Computed values

formula & symmetry & theory & remark & net spin moment [μB/atom] \\
\hline
AuLi$_{3}$S$_{2}$ & Ibam, #72 & HSE06 & - & 0.00 \\
BiIn$_{2}$Ba & Cmcm, #63 & r²SCAN+rVV10 & - & 0.00 \\
CdCa$_{2}$SeS$_{2}$ & Cmcm, #63 & r²SCAN+rVV10 & - & 0.00 \\
MgAl2S4 & R-3m & r²SCAN+rVV10 & - & 0.00 \\
NiCoMg & Cmcm, #63 & r²SCAN & - & 0.70 \\
ScGe2 & Cmcm & r²SCAN & - & 0.00 \\
AgPN$_{2}$ & I$\bar{4}$2d, #122 & r²SCAN & - & 0.00 \\
BiSnIn & Pnma, #62 & PBEsol & - & 0.00 \\
LiNdSb2 & P4/nmm & r²SCAN & 4f moments left out & 0.00 \\
silicon(II) sulfide & Pnma, #62 & r²SCAN+D4 & - & 0.00 \\
MnGeF$_{6}$ & Fm$\bar{3}$m, #225 & r²SCAN+U & - & 0.00 \\
Al$_{2}$Zn$_{9}$La & I4$_{1}$/amd, #141 & LDA & - & 0.00 \\
inverse perovskite TlCa$_{3}$N & - & r²SCAN & - & 0.00 \\
erbium orthotantalate & C2/c, #15 & r²SCAN & 4f moments left out & 0.00 \\
Be$_{13}$Zr & Fm$\bar{3}$c, #226 & r²SCAN & - & 0.00 \\
AgCNO & Cmcm, #63 & rev-vdW-DF2 & - & 0.00 \\